Computed values

## MnFePtNi (space group Pmmm, no. 47), at p = 1.5 GPa
GGA-PBEsol results
distance from platinum to the furthest atom in its first coordination sphere: 2.596 angstrom
ΔV/V: -0.707 %

## ZrSnPtSe3Te3 (space group Cm, no. 8), under biaxial strain of +0.8% in the (100) plane
r2SCAN+D3(BJ) results
distance from platinum to the furthest atom in its first coordination sphere: 2.680 angstrom
out-of-plane strain normal to (100): -0.999 %